Calculated properties

- bare TiN(100), bis(ethylcyclopentadienyl)ruthenium adsorbed on a full inhibitor layer of 1,3-diisopropylimidazol-2-ylidene (bound by IiPr → C9H15N2* + ½ H2; 1.7 per nm²), 1.78 nm² cell: r2SCAN+rVV10 smallest separation between an C atom of the molecule and an H atom of an inhibitor 2.64 Å, Ru height of the precursor above the pristine layer's top heavy atom 1.6 Å, net molecular charge in the adsorbed state (Bader partitioning) -0.02 e
- bare Ru(0001), tricarbonyl(trimethylenemethane)ruthenium adsorbed on a full inhibitor layer of 1,3-diisopropylimidazol-2-ylidene (bound by IiPr → C9H15N2* + ½ H2; 1.9 per nm²), 1.57 nm² cell: r2SCAN+rVV10 smallest separation between an C atom of the molecule and an H atom of an inhibitor 2.78 Å, Ru height of the precursor above the pristine layer's top heavy atom 2.6 Å, net molecular charge in the adsorbed state (Bader partitioning) -0.03 e
- clean Mo(110) surface, Si(NCO)4 adsorbed on a full inhibitor layer of butanethiol (bound by BuSH → C4H9S* + ½ H2; 5.9 per nm²), less one molecule per cell,, supercell area of 1.54 nm²: r2SCAN+rVV10 smallest separation between an C atom of the molecule and an H atom of an inhibitor 2.72 Å, Si height of the precursor above the pristine layer's top heavy atom 2.7 Å, net molecular charge in the adsorbed state (Bader partitioning) -0.02 e
- a-SiO2 (4.1 OH/nm²), bis(ethylcyclopentadienyl)ruthenium adsorbed on a full inhibitor layer of phenylphosphonic acid (bound by PhPO3H2 + OH* → PC6H6O3* + H2O; 3.4 per nm²), supercell area of 1.45 nm²: r2SCAN+rVV10 (remark: one patch of a glass that a learned potential made; the slab has a lower form) smallest separation between an C atom of the molecule and an H atom of an inhibitor 2.63 Å, Ru height of the precursor above the pristine layer's top heavy atom 1.4 Å, net molecular charge in the adsorbed state (Bader partitioning) 0.01 e
- clean Cu(111) surface, bis(2,4-dimethylpentadienyl)ruthenium adsorbed on a full inhibitor layer of aniline (bound by aniline → C6H6N* + ½ H2; 5.4 per nm²), supercell area of 1.48 nm²: r2SCAN+rVV10 smallest separation between an C atom of the molecule and an H atom of an inhibitor 2.77 Å, Ru height of the precursor above the pristine layer's top heavy atom 4.6 Å, net molecular charge in the adsorbed state (Bader partitioning) 0.01 e
- bare c-TaN(100) (distorted), tetrakis(dimethylamido)hafnium adsorbed on a full inhibitor layer of ethanol (bound by EtOH → C2H5O* + ½ H2; 7.8 per nm²), supercell area of 1.54 nm²: r2SCAN+rVV10 (remark: its electronic state is in doubt; the ideal slab's distortion is peculiar to this cell) smallest separation between an C atom of the molecule and an H atom of an inhibitor 2.77 Å, Hf height of the precursor above the pristine layer's top heavy atom 4.2 Å, net molecular charge in the adsorbed state (Bader partitioning) 0.01 e